{"formula": "Ni3Ga2Sb4", "sg": "P21/m, monoclinic", "xc": "r2SCAN+rVV10", "atomic volume [A^3/atom]": 18.8}
{"formula": "SbSe3", "sg": "P-1, triclinic", "xc": "r²SCAN", "ρ [g/cm3]": 4.87, "E_compound − E_competing phases [meV/atom]": 16, "cohesive energy [eV/atom]": 2.70}
{"formula": "Fe4CoIr3", "sg": "Im-3m, cubic", "xc": "r²SCAN", "B_0 [GPa]": 234}
{"formula": "B4N4Se3(001)", "sg": "P2, monoclinic", "xc": "r²SCAN", "surface energy σ [J m-2]": 0.03}